Simulation summary

Pb4SnSe5S (C2/m, No. 12)
functional: PET-MAD-S 1.6 (machine-learned potential)
remark: doubtful: the cell and its end members may not have kept one structure
ΔE_mix vs. C2/m Sn5Se5S and C2/m Pb5Se5S: 0.336 meV atom⁻¹